compound & space group & theory & result \\
\hline
BaS$_{4}$O$_{13}$ & C2/c & r²SCAN + SOC & spin-orbit-induced spin splitting in the valence band 0.00 meV; spin-splitting parameter α of the valence band 0.00 eV Å; spin splitting Δ$_{CB}$ 0.00 meV; k-linear conduction-band spin-splitting coefficient 0.00 eV Å \\
InGeF$_{7}$ & P2$_{1}$ & r²SCAN + SOC & spin-orbit-induced spin splitting in the valence band 0.00 meV; spin splitting Δ$_{CB}$ 0.00 meV \\
LiZn2F5 & Cmcm & r²SCAN + SOC & spin-orbit-induced spin splitting in the valence band 0.00 meV; spin-splitting parameter α of the valence band 0.00 eV Å; spin splitting Δ$_{CB}$ 0.00 meV; k-linear conduction-band spin-splitting coefficient 0.00 eV Å \\
LiBC$_{2}$O$_{4}$F$_{2}$ & Cmcm & r²SCAN + SOC & spin-orbit-induced spin splitting in the valence band 0.00 meV; spin-splitting parameter α of the valence band 0.00 eV Å; spin splitting Δ$_{CB}$ 0.00 meV; k-linear conduction-band spin-splitting coefficient 0.00 eV Å \\
Tl5PS4Br2 & Amm2 & r²SCAN + SOC & spin-orbit-induced spin splitting in the valence band 0.00 meV; spin splitting Δ$_{CB}$ 5 meV; k-linear conduction-band spin-splitting coefficient 0.18 eV Å \\
CsCrUO$_{6}$(OH)·H$_{2}$O & P2$_{1}$/c & r²SCAN + SOC & spin-orbit-induced spin splitting in the valence band 0.00 meV; spin-splitting parameter α of the valence band 0.00 eV Å; spin splitting Δ$_{CB}$ 0.00 meV; k-linear conduction-band spin-splitting coefficient 0.00 eV Å \\
indium tantalate (InTaO$_{4}$) & I4$_{1}$md & r²SCAN + SOC & spin-orbit-induced spin splitting in the valence band 0.00 meV; spin splitting Δ$_{CB}$ 5 meV; k-linear conduction-band spin-splitting coefficient 0.14 eV Å \\
thallium actinium tantalum oxide TlAcTa$_{2}$O$_{7}$ & P4/mmm & r²SCAN + SOC & spin-orbit-induced spin splitting in the valence band 0.00 meV; spin-splitting parameter α of the valence band 0.00 eV Å; spin splitting Δ$_{CB}$ 0.00 meV; k-linear conduction-band spin-splitting coefficient 0.00 eV Å \\
francium aluminum hydride Fr$_{3}$AlH$_{6}$ & Fm-3m & r²SCAN + SOC & spin-orbit-induced spin splitting in the valence band 0.00 meV; spin-splitting parameter α of the valence band 0.00 eV Å; spin splitting Δ$_{CB}$ 0.00 meV; k-linear conduction-band spin-splitting coefficient 0.00 eV Å \\
barium strontium tin selenide BaSrSn$_{2}$Se$_{4}$ & P2/m & r²SCAN + SOC & spin-orbit-induced spin splitting in the valence band 0.00 meV; spin-splitting parameter α of the valence band 0.00 eV Å; spin splitting Δ$_{CB}$ 0.00 meV; k-linear conduction-band spin-splitting coefficient 0.00 eV Å \\
radium yttrium bismuth oxide Ra$_{2}$YBiO$_{6}$ & Fm-3m & r²SCAN + SOC & spin-orbit-induced spin splitting in the valence band 0.00 meV; spin-splitting parameter α of the valence band 0.00 eV Å; spin splitting Δ$_{CB}$ 0.00 meV; k-linear conduction-band spin-splitting coefficient 0.00 eV Å \\
zinc selenate (ZnSeO$_{4}$) & Pnma & r²SCAN + SOC & spin-orbit-induced spin splitting in the valence band 0.00 meV; spin-splitting parameter α of the valence band 0.00 eV Å; spin splitting Δ$_{CB}$ 0.00 meV; k-linear conduction-band spin-splitting coefficient 0.00 eV Å \\